Calculated properties

Ta2MoFe (P4/mmm) / DFT-r2SCAN / formation enthalpy: -0.09 eV per atom